Computed values

We ran r²SCAN on V$_{2}$Ru [I4/mmm] and found that its CIELAB lightness is 82, its CIELAB a* (+ red, − green) is -1, its b* (CIELAB color) is -1 and its chroma (C*$_{ab}$) is 1. We ran r²SCAN on RhZnAl$_{2}$ [I$\bar{4}$m2] and found that its CIELAB lightness is 73, its CIELAB a* (+ red, − green) is 2, its b* (CIELAB color) is 2 and its chroma (C*$_{ab}$) is 3. When MgAu12In3 [P4/mmm] is calculated with r²SCAN, the CIELAB lightness is 86, the CIELAB a* (+ red, − green) is 3, the b* (CIELAB color) is 7 and the chroma (C*$_{ab}$) is 8. We ran r²SCAN on Zr$_{3}$Zn$_{5}$ [Amm2] and found that its CIELAB lightness is 78, its CIELAB a* (+ red, − green) is 2, its b* (CIELAB color) is 2 and its chroma (C*$_{ab}$) is 3.